DFT results

According to DFT-r2SCAN, GaAl3La4 (Cm) (remark: doubtful: the cell and its end members may not have kept one structure) has an energy of mixing from LaGa and LaAl in the Cmcm structure of -1.282 meV/atom.